Crystal	Symmetry	Case	Theory	Remark	Result
wurtzite AlN	P63mc	Zn on Al's site next to Zr on Al's site, in its lowest form at each charge	DD-r2SCAN	not checked against measurements	lowest principal value of the elastic dipole (positive if it expands the crystal) (charge +1, Fermi level at the valence band top) 15.8 eV; middle principal value of the elastic dipole (positive if it expands the crystal) (charge +1, Fermi level at the valence band top) 17.7 eV; highest principal value of the elastic dipole (positive if it expands the crystal) (charge +1, Fermi level at the valence band top) 18.0 eV
HfZrO4	Pc	N on O's site next to Ta on Hf's site, an ordered alloy, in its lowest form at each charge	DD-r2SCAN	not checked against measurements	lowest principal value of the elastic dipole (positive if it expands the crystal) (charge 0) -3.8 eV; middle principal value of the elastic dipole (positive if it expands the crystal) (charge 0) -2.0 eV; highest principal value of the elastic dipole (positive if it expands the crystal) (charge 0) -1.2 eV
α-Al$_{2}$O$_{3}$	R-3c	silicon-chlorine pair (SiAl–ClO), ground-state configuration in each charge state	DD-r2SCAN	the pair may not be bound; not checked against measurements	lowest principal value of the elastic dipole (positive if it expands the crystal) (charge +2, Fermi level at the valence band top) 7.9 eV; middle principal value of the elastic dipole (positive if it expands the crystal) (charge +2, Fermi level at the valence band top) 11.2 eV; highest principal value of the elastic dipole (positive if it expands the crystal) (charge +2, Fermi level at the valence band top) 32.1 eV
quartz (SiO$_{2}$)	P3$_{2}$21	copper-zirconium pair (Cu$_\text{i}$–Zr$_\text{Si}$), ground-state configuration in each charge state	DFT-HSE06	not checked against measurements	lowest principal value of the elastic dipole (positive if it expands the crystal) (charge +1, Fermi level at the valence band top) 0.9 eV; middle principal value of the elastic dipole (positive if it expands the crystal) (charge +1, Fermi level at the valence band top) 4.1 eV; highest principal value of the elastic dipole (positive if it expands the crystal) (charge +1, Fermi level at the valence band top) 11.6 eV
hexagonal GaN	-	beryllium-beryllium pair (BeGa–BeGa), ground-state configuration in each charge state	DFT-HSE06	the pair may not be bound; not checked against measurements	lowest principal value of the elastic dipole (positive if it expands the crystal) (charge -2, Fermi level at the valence band top) -18.2 eV; middle principal value of the elastic dipole (positive if it expands the crystal) (charge -2, Fermi level at the valence band top) -17.8 eV; highest principal value of the elastic dipole (positive if it expands the crystal) (charge -2, Fermi level at the valence band top) -12.8 eV
hafnon (HfSiO$_{4}$)	-	helium interstitial (He$_\text{i}$), in the most stable geometry along its diffusion pathway	DFT-r2SCAN	not checked against measurements	lowest principal value of the elastic dipole (positive if it expands the crystal) (charge 0) 0.4 eV; middle principal value of the elastic dipole (positive if it expands the crystal) (charge 0) 2.1 eV; highest principal value of the elastic dipole (positive if it expands the crystal) (charge 0) 6.7 eV
beta-Ga2O3	C2/m	Zn on Ga's site next to interstitial Li, in its lowest form at each charge	DFT-HSE06	the supercell may bias an open shell's anisotropy; not checked against measurements	lowest principal value of the elastic dipole (positive if it expands the crystal) (charge +1, Fermi level at the valence band top) 1.2 eV; middle principal value of the elastic dipole (positive if it expands the crystal) (charge +1, Fermi level at the valence band top) 8.8 eV; highest principal value of the elastic dipole (positive if it expands the crystal) (charge +1, Fermi level at the valence band top) 16.8 eV
wurtzite ZnO	P63mc	Sc on Zn's site, in its lowest form at each charge	DFT-HSE06	not checked against measurements	lowest principal value of the elastic dipole (positive if it expands the crystal) (charge +1, Fermi level at the valence band top) 3.7 eV; middle principal value of the elastic dipole (positive if it expands the crystal) (charge +1, Fermi level at the valence band top) 6.2 eV; highest principal value of the elastic dipole (positive if it expands the crystal) (charge +1, Fermi level at the valence band top) 6.2 eV
HfO$_{2}$ (hafnium oxide)	Pca2$_{1}$	nitrogen-carbon pair (NO–CO), ground-state configuration in each charge state	DFT-r2SCAN	not checked against measurements	lowest principal value of the elastic dipole (positive if it expands the crystal) (charge +3, Fermi level at the valence band top) 2.6 eV; middle principal value of the elastic dipole (positive if it expands the crystal) (charge +3, Fermi level at the valence band top) 11.9 eV; highest principal value of the elastic dipole (positive if it expands the crystal) (charge +3, Fermi level at the valence band top) 14.4 eV
4H-SiC	P63mc	S on C's site next to vanadium (V, which isn't a vacancy) on Si's site, in its lowest form at each charge	DFT-HSE06	not checked against measurements	lowest principal value of the elastic dipole (positive if it expands the crystal) (charge +2, Fermi level at the valence band top) 0.9 eV; middle principal value of the elastic dipole (positive if it expands the crystal) (charge +2, Fermi level at the valence band top) 24.0 eV; highest principal value of the elastic dipole (positive if it expands the crystal) (charge +2, Fermi level at the valence band top) 24.4 eV
bixbyite In2O3	Ia-3	N on O's site next to W on In's site, in its lowest form at each charge	DD-r2SCAN	the pair may not be bound; not checked against measurements	lowest principal value of the elastic dipole (positive if it expands the crystal) (charge +4, Fermi level at the valence band top) 5.4 eV; middle principal value of the elastic dipole (positive if it expands the crystal) (charge +4, Fermi level at the valence band top) 10.8 eV; highest principal value of the elastic dipole (positive if it expands the crystal) (charge +4, Fermi level at the valence band top) 11.7 eV
C	Fd-3m	Zr on C's site, in its lowest form at each charge	DFT-r2SCAN	-	lowest principal value of the elastic dipole (positive if it expands the crystal) (charge +1, Fermi level at the valence band top) 26.3 eV; middle principal value of the elastic dipole (positive if it expands the crystal) (charge +1, Fermi level at the valence band top) 48.6 eV; highest principal value of the elastic dipole (positive if it expands the crystal) (charge +1, Fermi level at the valence band top) 62.2 eV
Si2N2O	Cmc21	interstitial Pd, in the lowest form on its migration path	DFT-HSE06	a rival form or path lies close; the supercell may bias an open shell's anisotropy; not checked against measurements	lowest principal value of the elastic dipole (positive if it expands the crystal) (charge +1, Fermi level at the valence band top) -2.7 eV; middle principal value of the elastic dipole (positive if it expands the crystal) (charge +1, Fermi level at the valence band top) 0.3 eV; highest principal value of the elastic dipole (positive if it expands the crystal) (charge +1, Fermi level at the valence band top) 3.6 eV
rutile SnO$_{2}$	-	vacancy-tantalum pair (VSn–TaSn), in the most stable geometry along its diffusion pathway	DFT-HSE06	not checked against measurements	lowest principal value of the elastic dipole (positive if it expands the crystal) (charge -3, Fermi level at the valence band top) 5.8 eV; middle principal value of the elastic dipole (positive if it expands the crystal) (charge -3, Fermi level at the valence band top) 10.7 eV; highest principal value of the elastic dipole (positive if it expands the crystal) (charge -3, Fermi level at the valence band top) 11.7 eV
m-ZrO$_{2}$	-	yttrium-fluorine pair (YZr–FO), ground-state configuration in each charge state	HSEsol	not checked against measurements	lowest principal value of the elastic dipole (positive if it expands the crystal) (charge 0) 4.6 eV; middle principal value of the elastic dipole (positive if it expands the crystal) (charge 0) 7.8 eV; highest principal value of the elastic dipole (positive if it expands the crystal) (charge 0) 11.4 eV
BN	F-43m	magnesium-beryllium pair (MgB–BeB), ground-state configuration in each charge state	DFT-r2SCAN	the pair may not be bound; not checked against measurements	lowest principal value of the elastic dipole (positive if it expands the crystal) (charge -2, Fermi level at the valence band top) 29.0 eV; middle principal value of the elastic dipole (positive if it expands the crystal) (charge -2, Fermi level at the valence band top) 33.6 eV; highest principal value of the elastic dipole (positive if it expands the crystal) (charge -2, Fermi level at the valence band top) 35.2 eV
Ge-I	-	fluorine-vacancy pair (F$_\text{i}$–V$_\text{Ge}$), ground-state configuration in each charge state	DD-r2SCAN	the spin is unsure	lowest principal value of the elastic dipole (positive if it expands the crystal) (charge -1, Fermi level at the valence band top) -5.7 eV; middle principal value of the elastic dipole (positive if it expands the crystal) (charge -1, Fermi level at the valence band top) -3.1 eV; highest principal value of the elastic dipole (positive if it expands the crystal) (charge -1, Fermi level at the valence band top) 6.1 eV
zinc-blende ZnS	-	hydrogen-silver pair (H$_\text{i}$–Ag$_\text{Zn}$), ground-state configuration in each charge state	DFT-r2SCAN	not checked against measurements	lowest principal value of the elastic dipole (positive if it expands the crystal) (charge 0) 6.7 eV; middle principal value of the elastic dipole (positive if it expands the crystal) (charge 0) 7.9 eV; highest principal value of the elastic dipole (positive if it expands the crystal) (charge 0) 7.9 eV
rutile GeO2	P42/mnm	As on Ge's site next to As on Ge's site, in its lowest form at each charge	DD-r2SCAN	the pair may not be bound; not checked against measurements	lowest principal value of the elastic dipole (positive if it expands the crystal) (charge +2, Fermi level at the valence band top) -4.5 eV; middle principal value of the elastic dipole (positive if it expands the crystal) (charge +2, Fermi level at the valence band top) -1.7 eV; highest principal value of the elastic dipole (positive if it expands the crystal) (charge +2, Fermi level at the valence band top) -0.9 eV
rock-salt MgO	-	lithium-boron pair (LiMg–BMg), ground-state configuration in each charge state	DFT-HSE06	not checked against measurements	lowest principal value of the elastic dipole (positive if it expands the crystal) (charge 0) -2.9 eV; middle principal value of the elastic dipole (positive if it expands the crystal) (charge 0) -0.7 eV; highest principal value of the elastic dipole (positive if it expands the crystal) (charge 0) 5.8 eV
zinc-blende CdTe	F-43m	F on Te's site next to a vacancy of Cd, in its lowest form at each charge	DFT-HSE06	not checked against measurements	lowest principal value of the elastic dipole (positive if it expands the crystal) (charge +1, Fermi level at the valence band top) -5.7 eV; middle principal value of the elastic dipole (positive if it expands the crystal) (charge +1, Fermi level at the valence band top) 1.5 eV; highest principal value of the elastic dipole (positive if it expands the crystal) (charge +1, Fermi level at the valence band top) 3.1 eV
CuAu-I ordered GaInAs$_{2}$	P-4m2	palladium substituting for gallium (PdGa), ordered phase of the alloy, minimum-energy defect configuration at each q	DFT-r2SCAN	the spin is unsure; not checked against measurements	lowest principal value of the elastic dipole (positive if it expands the crystal) (charge -1, Fermi level at the valence band top) -5.7 eV; middle principal value of the elastic dipole (positive if it expands the crystal) (charge -1, Fermi level at the valence band top) 1.3 eV; highest principal value of the elastic dipole (positive if it expands the crystal) (charge -1, Fermi level at the valence band top) 1.3 eV
C-type Y$_{2}$O$_{3}$	-	zirconium-germanium pair (ZrY–GeY), ground-state configuration in each charge state	DD-r2SCAN	not checked against measurements	lowest principal value of the elastic dipole (positive if it expands the crystal) (charge -2, Fermi level at the valence band top) -2.3 eV; middle principal value of the elastic dipole (positive if it expands the crystal) (charge -2, Fermi level at the valence band top) 7.6 eV; highest principal value of the elastic dipole (positive if it expands the crystal) (charge -2, Fermi level at the valence band top) 9.0 eV
zinc-blende GaAs	F-43m	As on Ga's site next to B on Ga's site, in its lowest form at each charge	DFT-r2SCAN	-	lowest principal value of the elastic dipole (positive if it expands the crystal) (charge +2, Fermi level at the valence band top) -6.4 eV; middle principal value of the elastic dipole (positive if it expands the crystal) (charge +2, Fermi level at the valence band top) -6.1 eV; highest principal value of the elastic dipole (positive if it expands the crystal) (charge +2, Fermi level at the valence band top) -5.7 eV